Simulation summary

* MgNiRh₂ (space group #123): HSE06 calculated band gap 0.0 eV
* ZnHf₆N₃ (space group #11): r2SCAN calculated band gap 0.0 eV
* CdZnTeSe (space group #160): HSE06 calculated band gap 0.8 eV
* Ba₃GeN (space group #12): HSE06 calculated band gap 0.4 eV
* Na₂TlPuO₆ (space group #14): HSE06 calculated band gap 2.7 eV
* Cs₁₃Nb₂In₆As₁₀ (space group #2): HSE06 calculated band gap 0.4 eV
* LiAgBr₂ (space group #115): HSE06 calculated band gap 3.7 eV
* Tl₂TcCl₂F₄ (space group #12): HSE06 calculated band gap 3.4 eV
* CuCr₄SnSe₈ (space group #216): HSE06 calculated band gap 0.0 eV
* Rb₃Ag₂HP₄O₁₄ (space group #2): HSE06 calculated band gap 2.4 eV
* CsLiUBr₆ (space group #163): HSE06 calculated band gap 3.1 eV
* Cs₂BaSrF₆ (space group #14): HSE06 calculated band gap 8.1 eV